Computed values

At the r²SCAN+rVV10 level, a Cu substitutional on Ni in H2NiO2 [#164] (1 out of 9) shows a net spin moment of the cell of 17 μB and a largest spin moment on one atom of 1.689 μB.
According to r²SCAN+rVV10, a Se substitutional on Cl (site 1 of 2) in alpha-MoCl3 [#12] (1 out of 24) has a net spin moment of the cell of 1 μB and a largest spin moment on one atom of 1.546 μB.
At the HSE06+D3(BJ) level, a neutral Al interstitial in Al3P2As [P1] (24-atom cell) (remark: doubtful) shows a net spin moment of the cell of 0.000 μB and a largest spin moment on one atom of 0.000 μB.
At the vdW-DF level, a Cl substitutional on O in MnO [#166] (1 out of 14) (remark: doubtful) shows a net spin moment of the cell of 0.000 μB and a largest spin moment on one atom of 4.287 μB.
According to AM05+U, a N substitutional on O (site 3 of 3) in ordered Mg0.4Zn0.6O [#44] (N doping level: 20%) (remark: doubtful: the moment doesn't fit the electron count, so bands are partly filled on this k-mesh) has a net spin moment of the cell of 0.714 μB and a largest spin moment on one atom of 0.390 μB.
At the DFT-PBEsol level, a neutral B vacancy defect in AlBP2 [#115] (supercell of 32 atoms) (remark: doubtful: the moment doesn't fit the electron count, so bands are partly filled on this k-mesh) shows a net spin moment of the cell of 0.774 μB and a largest spin moment on one atom of 0.058 μB.
According to DFT-r2SCAN, an Ir substitutional on Ta in LuTaO4 [#13] (1 out of 4) has a net spin moment of the cell of 2 μB and a largest spin moment on one atom of 1.140 μB.
At the DFT (LDA) level, a Ta substitutional on Hf (site 2 of 2) in Hf2GeSiO8 [#5] (1 out of 4) shows a net spin moment of the cell of 1 μB and a largest spin moment on one atom of 0.428 μB.